Simulation summary

* monoclinic TiAs$_2$O$_7$ (space group C2/c): HSE06 calculated minimum direct band gap 4.81 eV